Simulation summary

- trigonal Ta₉Ir₈AuGa₂Ge₇ (P3m1), (101̄2) facet: DFT (r2SCAN) (remark: may be polar) surface energy σ 2.30 J/m^2
- tetragonal ordered Hg₀.₅Zn₀.₅I₂ (I4₁cd), (110) facet: DFT (r2SCAN) (remark: perhaps lowered by a distortion) surface energy σ 0.12 J/m^2
- orthorhombic MgGa₂SiAs₄ (Pmn2₁), (120) facet: r²SCAN+rVV10 surface energy σ 0.77 J/m^2
- monoclinic TlI₂ (P2₁/c), (102) facet: r²SCAN+rVV10 surface energy σ 0.21 J/m^2
- orthorhombic Hf₂TiIr₃Zn₃ (Cmcm), (001) facet: DFT (r2SCAN) surface energy σ 1.89 J/m^2
- PbBi4Ta2O11Te (P2/c), (100) surface: DFT (r2SCAN) surface energy σ 0.41 J/m^2
- monoclinic TlNbSe₃ (P2₁/c), (001) facet: r²SCAN+rVV10 surface energy σ 0.40 J/m^2
- orthorhombic Zr₂Si₃ (Pmmn), (112) facet: DFT (r2SCAN) surface energy σ 1.62 J/m^2
- tetragonal AgZnBeAlSe₄ (I4̄), (100) facet: DFT (r2SCAN) surface energy σ 0.91 J/m^2
- CrN (P-6m2), (20-21) surface: DFT (r2SCAN) surface energy σ 1.56 J/m^2
- V3W (Pm-3n), (110) surface: DFT (r2SCAN) surface energy σ 2.86 J/m^2
- rhombohedral SrPt₂Si (R3̄m), (101̄7) facet: DFT (r2SCAN) (remark: perhaps lowered by a distortion) surface energy σ 1.05 J/m^2
- rhombohedral Cs₆ZnTl₆Ge₆ (R3̄), (0001) facet: DFT (r2SCAN) surface energy σ 0.19 J/m^2
- BeNiO2 (P3m1), (11-20) surface: r²SCAN+U (remark: perhaps lowered by a distortion) surface energy σ 1.15 J/m^2
- Ru3RhSi4 (Im-3m), (110) surface: DFT (r2SCAN) surface energy σ 1.10 J/m^2
- monoclinic Mg₄VO₅ (C2/m), (312̄) facet: r²SCAN+U surface energy σ 1.17 J/m^2
- orthorhombic KNbB₂O₆ (Pmn2₁), (010) facet: DFT (r2SCAN) surface energy σ 0.37 J/m^2
- monoclinic NiNbVO₆ (C2/m), (101̄) facet: DFT (r2SCAN) surface energy σ 0.83 J/m^2
- rhombohedral CaGdCoNi₃ (R3m), (123̄2) facet: DFT (r2SCAN) surface energy σ 1.44 J/m^2
- hexagonal WCrSi₄ (P6₄22), (101̄2) facet, spin-restricted: DFT (r2SCAN) surface energy σ 2.10 J/m^2
- cubic HgTe₂ (Pa3̄), (221) facet: r²SCAN+rVV10 (remark: perhaps lowered by a distortion) surface energy σ 0.29 J/m^2
- Ba2YAg5S6 (C2/m), (001) surface: DFT (r2SCAN) (remark: may be polar) surface energy σ 0.62 J/m^2
- hexagonal HfTaAs₂ (P6̄m2), (202̄3) facet: r²SCAN+rVV10 surface energy σ 1.89 J/m^2
- hexagonal Sc₂Hf₃BP₃ (P6₃/mcm), (0001) facet: DFT-PBEsol surface energy σ 1.85 J/m^2